Simulation summary

optB88-vdW run on SnHf2Se6 (#12) finished: average DOS within approximately ±0.2 eV of the Fermi level = 0.085 states/eV per atom
DFT (PBEsol) run on Ta2WGe6 (C222) finished: lowest zone-center optical phonon frequency (negative if imaginary) = 91.01 1/cm
HSE06 hybrid DFT run on Sc2In3Ga3N8 (P3m1), Cd substituting for Ga (site 1 of 3), 1 in 12 (remark: doubtful: a missing or small moment may come from starting with too little spin, or none) finished: energy of substitution = 3.6 eV
r2SCAN meta-GGA run on Mg2Cu7Ca3 (#166) finished: crystallographic density D_x = 4.835 g/cm^3, mean nearest-neighbor separation = 2.686 Å, lattice constant a = 5.379 Å, unit-cell edge length c = 25.23 Å, Mg–neighbour distance averaged over the 6 closest atoms = 2.669 Å
r2SCAN meta-GGA run on Ga2Ni4La3 (#12) finished: computed bandgap energy = 0.0 eV
vdW-DF2 run on Al7Au (#225), Zn at the Al position (Zn_Al) (next to 12 Al), 1 out of 56 (remark: doubtful) finished: average DOS within approximately ±0.4 eV of the Fermi level = 0.423 states/eV per atom
r2SCAN meta-GGA run on BiPd6Mn (#123) finished: average DOS within approximately ±0.4 eV of the Fermi level = 0.592 states/eV per atom, electron spin polarization in an energy window around E_F = -1.76 %, largest local spin magnetic moment μ_spin = 4.325 μ_B
HSE06 hybrid DFT run on Pd13Pt3 (#38), neutral Pd vacancy (V_Pd) (site 1 of 7), 32-atom supercell finished: average DOS within approximately ±0.4 eV of the Fermi level = 1.168 states/eV per atom
DFT (PBEsol) run on In4ScY2La (#166), neutral Sc vacancy (V_Sc), 32-atom supercell finished: average DOS within approximately ±0.4 eV of the Fermi level = 0.697 states/eV per atom
HSE06@PBE run on scotlandite (lead sulphite), (010)-oriented surface, 10.6 Å thick layer finished: computed smallest valence-to-conduction band gap at the same k-point = 4.147 eV
r2SCAN meta-GGA run on Rb4HCl3 (Cmmm), S substituting for Cl (site 1 of 2), 1 in 12 finished: computed largest energy gap near the Fermi level = 3.653 eV, computed energy gap between occupied and unoccupied states = 0.368 eV
HSE06 hybrid DFT run on Zr5ScN6 (#12), C at the N position (C_N) (site 1 of 2), 1 out of 18 finished: average DOS within approximately ±0.4 eV of the Fermi level = 0.242 states/eV per atom
DFT (PBEsol) run on In3NiPd(10-10) slab (#164), 3.8 Å thick layer finished: specific surface energy = 1.3 J m⁻²
rev-vdW-DF2 run on Al3InSe4 (Cm) finished: heat of formation = -0.7 eV atom⁻¹
DFT (PBEsol) run on Y3O (#182) finished: average DOS within approximately ±0.4 eV of the Fermi level = 1.122 states/eV per atom
HSE06 hybrid DFT run on Cu2RhBa, (11-20)-oriented film, thickness: approx. 8 Å, indexing: ordered cell, substitution: Pd for outermost Cu finished: E_vac − E_F = 3.4 eV
DFT (PBEsol) run on BiZnPd6 (#123) finished: average DOS within approximately ±0.4 eV of the Fermi level = 0.662 states/eV per atom
DFT (PBEsol) run on W6Ti (#148) finished: heat of formation = -0.1 eV atom⁻¹
HSE06 hybrid DFT run on orthorhombic molybdenum hemicarbide(110) slab, 3.7 Å thick layer finished: average DOS within approximately ±0.2 eV of the Fermi level = 0.560 states/eV per atom
r²SCAN+D3(BJ) run on CdO (Fm-3m) finished: heat of formation = -1.3 eV atom⁻¹; vs expt.: formation enthalpy = -258.35 kJ/mol, or -1.3388 eV/atom (single crystal, 298 K)
r²SCAN+rVV10 run on NiMnIn2O6(010) slab (#14), 8.0 Å thick layer finished: VBM depth below vacuum = 6.2 eV
rev-vdW-DF2 run on cadmium diiodide (#164), two-dimensional (2D) nanosheet, 4-layer stack finished: VBM depth below vacuum = 6.5 eV
r2SCAN meta-GGA run on Hf3N4 (C2/m), Lu substituting for Hf (site 2 of 2), 1 in 12 (remark: doubtful: the moment doesn't fit the electron count, so bands are partly filled on this k-mesh) finished: computed largest energy gap near the Fermi level = 1.264 eV, computed energy gap between occupied and unoccupied states = 0.000 eV; vs expt.: undoped Hf3N4 (cubic (c-Hf3N4), I-43d): band gap = 1.8 eV
r2SCAN meta-GGA run on LaBa3Te4 (#65), Ca at the Ba position (Ca_Ba) (site 1 of 2), 1 out of 12 finished: energy of substitution = 1.0 eV